{"formula": "ZrZn2N2", "sg": "P-3m1", "case": "with the lattice vectors of Mg2ZrN2", "xc": "HISS", "density of states within about 0.2 eV of the Fermi level [states/eV per atom]": 0.079}